Calculations on the (10-10) C14 ZrMn2 surface (slab thickness = 12.6 Å) with DFT (PBEsol) yield a work function φ of 3.62 eV.
With r2SCAN meta-GGA, we obtain for the (100) LiMnAs surface (P4/nmm, no. 129) (slab thickness = 5.7 Å) (remark: not the ground state) a work function φ of 3.36 eV.
With r2SCAN meta-GGA, we obtain for the (110) MnFeCo2 surface (P4mm, no. 99) (slab thickness = 6.9 Å) (remark: doubtful) a work function φ of 4.47 eV.
With DFT-LDA, we obtain for the (11-20) LaY surface (P-6m2, no. 187) (slab thickness = 7.1 Å) a work function φ of 3.07 eV.